bare bixbyite In2O3(111), surface In atom (bonded to 5 O; 0.9 Å below the surface's top heavy atom; one of 12 alike)
functional: HSE06 ΔSCF on r2SCAN+rVV10 geometries
remark: its calibration, in a metal, may not carry over
core-level In 3d5/2 binding energy (from the vacuum level, calibrated to one measured line): 449.60 eV

clean InP(110), surface In atom (bonded to 3 P, and to O of the adsorbate; 0.5 Å below the adsorbate-free surface's top heavy atom) beside intact adsorbed EtOH, surface coverage 0.68 nm⁻²
functional: r2SCAN ΔSCF on r2SCAN+rVV10 geometries
remark: its lab check passed, but had no case like this; its calibration, in a metal, may not carry over
core-level In 3d5/2 binding energy (from the vacuum level of the adsorbate-free surface, calibrated to one measured line): 449.32 eV

bare amorphous InGaZnO4, surface In atom (bonded to 4 O, and to N of the adsorbate; 1.0 Å below the adsorbate-free surface's top heavy atom) beside intact adsorbed In(NMe2)3, coverage 0.86 per nm²
functional: PBEsol ΔSCF on r2SCAN+rVV10 geometries
remark: its lab check passed, but had no case like this; one small patch, and a learned potential made the glass; its calibration, in a metal, may not carry over
core-level In 3d5/2 binding energy (from the vacuum level of the adsorbate-free surface, calibrated to one measured line): 450.07 eV

α-cristobalite SiO<sub>2</sub>(101) surface with 4.9 single silanol groups per nm², In atom (in C2H6InO3; bonded to 2 C, and to O of the surface) of the adsorbed product of the step O-InMe2* + O3 → O-InMe(CH2-OOOH)* (earlier: InMe3 binds at O-H and loses Me as CH4), surface coverage 0.61 nm⁻²
functional: PBEsol ΔSCF on r2SCAN+rVV10 geometries
remark: its lab check passed, but had no case like this; its calibration, in a metal, may not carry over; the product may have lower forms
core-level In 3d5/2 binding energy (from the vacuum level of the adsorbate-free surface, calibrated to one measured line): 450.70 eV